LaPd2Ga5 (Immm) was studied in r²SCAN, where its real permittivity ε′ at 633 nm equals -3.2 and its Im(ε) at 633 nm equals 24. Ti2MnCoPt2Ga2 (P-4m2) was studied in r²SCAN, where its real permittivity ε′ at 633 nm equals 10 and its Im(ε) at 633 nm equals 19. Within r²SCAN, Mg2PdIn (P63/mmc) is found to have a real permittivity ε′ at 633 nm of -7.1 and an Im(ε) at 633 nm of 20. BaAu2SnSi (P4/nmm) was studied in r²SCAN, where its real permittivity ε′ at 633 nm equals -1.8 and its Im(ε) at 633 nm equals 13. Within r²SCAN, ordered Zr0.5Ti0.5Ga (P4/mmm) is found to have a real permittivity ε′ at 633 nm of 1.2 and an Im(ε) at 633 nm of 17. HoMg2Cu9 (P63/mmc) was studied in r²SCAN, where its real permittivity ε′ at 633 nm equals -14 and its Im(ε) at 633 nm equals 8.4. La2PtCuAu (P21/m) was studied in r²SCAN, where its real permittivity ε′ at 633 nm equals -2.8 and its Im(ε) at 633 nm equals 14. NdPd2Si (Pnma) was studied in r²SCAN, where its real permittivity ε′ at 633 nm equals -0.43 and its Im(ε) at 633 nm equals 21.